## antipolar orthorhombic Pbca HfO2 with a calcium cation fraction of 6.25% and a compensating oxygen-vacancy concentration of 3.12% of O sites, 0% biaxial strain relative to the polar phase's (001) plane, lowest-energy orientation for this phase, one Hf30Ca2O62 SQS cell
LDA results
remark: not checked against measurements
energy referenced to the polar Pca21 film: -17.6 meV per formula unit

## diamond cubic Si [Fd-3m], Ga on Si's site next to Sn on Si's site, net spin 1 μB at charge 0 and 0 μB at charge -1
HSE results
remark: the pair isn't bound at some charges; from an extrapolated curve; such values missed their lab check
Franck–Condon shift dFC in charge state 0, from the geometry of charge state -1: 0.11 eV
Huang-Rhys parameter for charge state 0, from the relaxed geometry of charge state -1: 5.1

## vitreous LaAlO3, reaction Al-O + H2O → Al-OH + H-O of one molecule with one Al-O bond, for cleavage of an individual 1.71 Å Al–O bond chosen for a low-lying transition state, target Al bearing 4 O, departing O shared by 1 Al and 2 La at 128° and 130° to that bond
PBE0-D3(BJ) on r2SCAN+rVV10 geometries results
remark: barely checked against measurements; a learned potential made the glass; other bonds change too; probably about 0.2 eV too low, to judge by coupled cluster on molecules; the search is unsure in glasses with a metal; the attacked bond doesn't fully break; includes a lasting rearrangement of the glass
E(TS) − E(free molecule) − E(empty glass): -0.10 eV

## bixbyite In2O3 [Ia-3], Mg on In's site next to Sn on In's site, charge +1, spin 1/2, on the In site with 6 O at a mean 2.18 Å and the In site with 6 O at a mean 2.19 Å, about C1 symmetry, nucleus: Sn with 6 O at 2.06 to 2.10 Å, part of the defect, 5.13 Å from the atom with the most spin
r2SCAN on HSE06 geometries results
remark: the isotropic part lacks core polarization
isotropic component of the tin-119 hyperfine tensor: 5.61 MHz
anisotropic part (A∥ − a)/2 of the ¹¹⁹Sn hyperfine interaction: -0.29 MHz

## the reaction Si2Cl6* → SiCl2SiCl3* + Cl* on Si-terminated CoSi2(111) precovered with 8.1 Cl per nm², 1.12 nm² cell
harmonic transition-state theory on RPBE//rev-vdW-DF2 results
remark: the surface itself rearranges; the saddle has no imaginary mode on a rigid slab; the layer rearranges into a higher form than its reference, and a lower one may exist; the saddle is mainly another motion than the bond's breaking; may be too fast, as any rise to the separated fragments isn't counted; the reactant is unbound in this method, so this means little
lg(k_fwd/s⁻¹) at 200 °C: -46.6
lg(k_fwd/s⁻¹) at 300 °C: -36.5
lg(k_fwd/s⁻¹) at 400 °C: -29.3

## SiH2Cl2* → SiHCl2* + H* step on CsCl-type RuSi(110) with Ru/Si termination and a tmm precoverage of 2.1 nm⁻², 0.97 nm² cell, tmm: trimethylenemethane
harmonic transition-state theory on rev-vdW-DF2 results
remark: this method missed its lab check on clean surfaces' barriers; the surface itself rearranges; the layer rearranges into a higher form than its reference, and a lower one may exist
common logarithm of the rate constant of the back reaction in s⁻¹ per site, at 300 °C and unit coverages: 6.0
log10 γ (reaction probability per gas-phase collision with the surface, no blocking by the layer, 300 °C): 0.0

## clean α-Al2O3(1-102) surface, etch step *OH + *OH → *O + H2O(g) (H2O forming from OH and a neighbouring OH; once the site has reacted with 2 HF), supercell cross-section 1.22 nm²
transition-state theory on HSE06-D3(BJ)//r2SCAN+rVV10 results
remark: not checked against measurements; the initial surface may have a lower form; the products lie above the transition state
log10 of the first-order rate constant (s⁻¹) for crossing the reaction barrier at 25 °C: -12.5
log10 of the first-order rate constant (s⁻¹) for crossing the reaction barrier at 250 °C: -1.3
log10 of the first-order rate constant (s⁻¹) for crossing the reaction barrier at 600 °C: 4.7

## a-In–Ga–Zn–O with cation ratio In:Ga:Zn = 2:3:1, 19 non-hydroxyl O atoms (those within 4 Å of the defect) at an O vacancy holding two H (charge +2; as one H on metal and a hydroxyl; the missing O was bonded to 1 In and 2 Ga; nearest metals Ga at 1.8 Å, In at 2.2 Å, Ga at 2.5 Å, Ga at 3.4 Å and Ga at 3.8 Å)
r²SCAN results
remark: not checked against measurements; a learned potential made the glass; without the cell's charged background, about 0.2 eV higher per unit of positive charge
mean initial-state ΔEB(O 1s) relative to the same atoms with no defect: 0.17 eV

## In-Zn-O in the amorphous phase (In:Zn at. ratio 1:5), O vacancy holding one H (charge -1; with two electrons trapped on metals)
r²SCAN results
remark: not checked against measurements; a learned potential made the glass; without the cell's charged background, about 0.2 eV higher per unit of positive charge; with the core hole its sign may differ; most sites may ionize in a larger cell; some sites include a lasting rearrangement of the glass; most sites are probably less stable than at charge +1
initial-state O 1s BE shift (avg. over O within 4 Å of the defect vs. same atoms without it, avg. of 19 sites): -0.06 eV
initial-state ΔEB(O 1s) (mean for the defect's O neighbors within 4 Å, referenced to the same atoms in the defect-free cell, lowest of 19 sites): -0.18 eV
initial-state O 1s BE shift (avg. over O within 4 Å of the defect vs. same atoms without it, max. of 19 sites): 0.07 eV

## excess hydrogen atom in a-Ta50Si20N30, in one cell, at the highest saddle of the easiest endless path, with nearby atoms Si 1.74, Ta 1.89, Si 2.03 Å away, without zero-point energy
r²SCAN results
remark: not checked against measurements; for H in metallic glasses such barriers are mostly above the measured ones; a learned potential made the glass
energy barrier to permeation per permeating atom measured from gas-phase H2: 0.91 eV
diffusion activation energy ED: 1.16 eV

## InGaZnO4 (amorphous, quench rate = 270 K/ps), O atom (bonded to 2 Ga and 1 Zn; 3.43 Å from the defect) at an O vacancy with one H 2.3 Å away (charge -1; as H on metal; the missing O was bonded to 2 In and 2 Zn; the metals nearest to the vacant site are Zn at 1.6 Å, In at 1.8 Å, Zn at 1.9 Å, In at 2.3 Å and Ga at 3.4 Å)
r²SCAN results
remark: not checked against measurements; a learned potential made the glass; it may ionize in a larger cell; metals trap two of the electrons, and in HSE06 such forms are almost never as stable as charge +1; without the cell's charged background, about 0.2 eV higher per unit of positive charge; with the core hole its sign may differ
initial-state contribution to the O 1s binding energy shift from the average over O atoms in the defect-free film: -0.10 eV
O 1s binding energy shift without final-state effects, relative to the same atom in the absence of the defect: -0.22 eV

## AlAs, pair made of a H interstitial and an As monovacancy, charge state 0
r²SCAN results
remark: such values missed their lab check, which had only other elements; one k-point can split like atoms by about 0.3 eV
Al 2p binding energy shift from the defect-free crystal in the initial-state approximation, for one atom 2.0 Å from the defect centre (lower value of 2 site types at this distance): 0.50 eV
initial-state chemical shift of the aluminum 2p binding energy, referenced to the perfect lattice, for the atom with the higher value of 2 distinct kinds lying 2.0 Å from the centre of the defect: 0.57 eV
Al 2p ΔBE (initial state, defective minus perfect crystal, 2-atom average at 2.6 Å from the defect center): 0.03 eV
Al 2p ΔBE (initial state, defective minus perfect crystal, 2-atom average at 4.2 Å from the defect center): -0.03 eV
Al 2p ΔBE (initial state, defective minus perfect crystal, 2-atom average at 5.4 Å from the defect center): -0.16 eV

## Cl2 on the bare (110) surface of rutile SnO2, coverage 0.78 per nm², reacted: split into Cl (on O) and Cl (on Sn), 1 Cl-Cl bond opened
ωB97M-V//r2SCAN+rVV10 results
remark: not checked against measurements; depends on the slab's thickness; other products may be lower
ΔE_ads, reactive, from the gas phase (exothermic < 0): -1.51 eV

## Ge(111)-Cl surface, reaction P(SiH3)3(g) + Cl* → P(SiH3)2* + SiH3Cl(g) (exchange with a surface group; the two bonds swap partners) at a surface Ge atom, periodic surface cell, 1.25 nm²
r2SCAN+rVV10 results
remark: not checked against measurements
reactant adsorption energy (negative if bound): -0.31 eV
net reaction energy including product desorption, from separated reactants to separated products: 0.01 eV
energy of reaction from isolated reactants to adsorbed products, before any product desorbs: -0.21 eV
energy of desorption of the gaseous product: 0.22 eV

## a-In–Ga–Zn–O with cation ratio In:Ga:Zn = 4:2:3, H atom (neighbours Zn at 1.57 Å (which has 3 O), In at 2.16 Å (5 O); nearest O at 2.81 and 2.98 Å) at an O vacancy holding one H (charge 0; as H on metal; the missing O was bonded to 3 In and 1 Zn; nearest metals In at 1.9 Å, In at 2.4 Å, Zn at 2.5 Å, In at 2.6 Å and Zn at 3.6 Å)
r²SCAN results
remark: a learned potential made the glass; it may ionize in a larger cell; this form is never the stable one in HSE06
integrated s spin density within the atom's PAW sphere: 0.023 electrons

## the reaction Ti(N(CH3)2)3(Cp)* → Ti(N(CH3)2)2(Cp)* + N(CH3)2* on Si-terminated C54-TiSi2(111) precovered with 13.2 H per nm², 1.82 nm² cell
harmonic transition-state theory on r2SCAN+rVV10//rev-vdW-DF2 results
remark: the same calculation in rev-vdW-DF2 missed its lab check on clean surfaces' barriers; the surface itself rearranges; the layer rearranges into a lower form than its reference; counts from the reactant's rearranged layer; the top may be too high, as its layer is in a higher form than the reactant's; the search may have missed a lower arrangement of the layer; may include a further rebuilding of the surface; may be too fast, as any rise to the separated fragments isn't counted
lg(k_fwd/s⁻¹) at 200 °C: 1.2
lg(k_fwd/s⁻¹) at 300 °C: 3.0
lg(k_fwd/s⁻¹) at 400 °C: 4.2

## Al7BN8 [No. 8], Ag replacing B, chemically ordered alloy
r²SCAN results
Bader charge of the Ag atom in charge state -1: 0.57 e
Bader charge of the Ag atom in charge state -2: 0.35 e

## gaseous FeBr2(CO)2, name: dibromodicarbonyliron
binary-encounter-Bethe (BEB) theory on G0W0 levels//ωB97X-D3(BJ) results
remark: not checked against measurements
total ionisation cross section σ_ion for 10 eV electrons: 0.0253 Å²
total ionisation cross section σ_ion for 12 eV electrons: 1.16 Å²
total ionisation cross section σ_ion for 15 eV electrons: 3.42 Å²
total ionisation cross section σ_ion for 20 eV electrons: 6.78 Å²
total ionisation cross section σ_ion for 30 eV electrons: 11.9 Å²
total ionisation cross section σ_ion for 50 eV electrons: 16.2 Å²

## Ga-Zn-O in the amorphous phase (Ga:Zn at. ratio 1:1), Zn atom (bonded to 4 O; 3.22 Å from the defect) at an O vacancy with one H 3.9 Å away (charge -1; as H on metal; the missing O was bonded to 3 Ga; the metals nearest to the vacant site are Ga at 1.3 Å, Ga at 1.5 Å, Zn at 1.8 Å, Zn at 3.2 Å and Zn at 3.3 Å)
r²SCAN results
remark: not checked against measurements; a learned potential made the glass; metals trap two of the electrons; without the cell's charged background, about 0.2 eV higher per unit of positive charge; with the core hole its sign may differ
initial-state contribution to the Zn 1s binding energy shift from the average over Zn atoms in the defect-free film: -0.03 eV
Zn 1s binding energy shift without final-state effects, relative to the same atom in the absence of the defect: -0.05 eV

## (111) face of bare platinum, ordered monolayer of the phosphonic acid C12H27O3P (R-PO(OH)2 → RPO3H* + ½ H2, R = dodecyl), coverage 4.28 molecules nm⁻², 2 per surface cell
rev-vdW-DF2 results
remark: this kind of calculation missed its lab check; such tilts were far too large
average inclination of the tails to the substrate normal: 43 degrees

## Si0.5Ge0.5 grown pseudomorphically on Si(001), Si atom (bonded to 3 Si at 2.35 to 2.42 Å; 3.5 Å from the defect's centre; 3.4 Å into the Si from the interface) at a Si vacancy (charge -2; 3.4 Å into the Si from the interface) in a stack
PBEsol ΔSCF on HSE06 geometries results
remark: atoms' shifts narrowly missed their lab check; one small model of the interface; the frozen core made Si's shifts 12% too large in test molecules; includes this model's interface dipole
Si 2p core-level shift relative to the mean binding energy inside defect-free Si0.5Ge0.5: -0.76 eV
Si 2p ΔBE (initial-state part, ref. mean BE inside Si0.5Ge0.5 without the defect): -0.63 eV
screening contribution to the Si 2p core-level shift, referenced to the average inside the Si0.5Ge0.5 without the defect: -0.13 eV

## cubic BAs, Ti replacing B, lowest formation energy configuration for each q
HSE results
remark: not checked against measurements
trap level Et − Ev (0/−): 1.35 eV
pressure coefficient of ε(0/-1) − EV: -1 meV/GPa
d[EC − ε(0/-1)]/dP: -6 meV/GPa

## intermediate complex in the ligand exchange W(CH3)3F3 + Al(CH3)3 → W(CH3)4F2 + Al(CH3)2F in the gas phase, spin multiplicity 1, containing both the breaking and the forming bonds
r2SCAN-D4//ωB97X-D3(BJ) results
remark: not checked against measurements
H − H(separated reactants) at 298 K: -80.5 kJ/mol

## dissociation of adsorbed CH3CH2I into C2H5* and I* on Rh(111) bearing 1.3 hexafluoroacetylacetonate per nm², 1.57 nm² cell, hfac: hexafluoroacetylacetonate
r2SCAN+rVV10//rev-vdW-DF2 results
remark: the same calculation in rev-vdW-DF2 missed its lab check on clean surfaces' barriers; the slab's lower magnetic state isn't used; the clean surface's cell may differ in width; further bonds break past the saddle
coverage-induced shift of the transition-state energy from its clean-surface value, both relative to the gas phase: -0.31 eV